crystal	symmetry	case	theory	remark	result
removal of CO from gaseous RhBr(CO) to leave RhBr	-	-	PBE0-D3(BJ)//ωB97X-D3(BJ)	not checked against measurements	BDE at 0 K 2.00 eV
extra H atom at an interstitial site near the amorphous Al2O3/amorphous InGa3Zn2O8 interface	-	on the a-Al2O3 side, 2.6 Å from interface 1, bonds: 1 O at charge +1, 1 Al at charge -1	r²SCAN	one site in one model; one charge is only metastable; the same calculation in HSE06 missed its lab check	(+1/0) charge transition level above the a-InGa3Zn2O8 VBM 4.75 eV; (+1/-1) charge transition level above the a-InGa3Zn2O8 VBM 3.14 eV
RhSi	Pnma	free-standing 0.32 nm thick (001) film, 4 atomic layers, both faces Si-terminated and cut 0.93 Å above the next Rh layer, 300 K, current along [100]	RPBE on rescaled r2SCAN geometries	not checked against measurements; the relaxation wasn't fully converged; functionals differ widely on its moments	ballistic Landauer conductance per width 3.68 G₀/nm; ballistic electrical conductance divided by cross-section area 0.884 ×10¹⁵ S/m²; ballistic G/A as a fraction of the bulk value 7.64; conductivity ratio σ/σ_bulk assuming equal, constant relaxation times 12.9; relative contribution of the majority spin channel to the total ballistic conductance 57 %
H_i in a-In-Zn-O (In:Zn = 1:2)	-	structure 3, 156 atoms per cell, EF = EC, μ = ½E(H2)	HSE06	a learned potential made the glass; the activation energy is too high, to judge by measurements	ΔEf(min) + ΔEm(long-range) for charge state +1 0.07 eV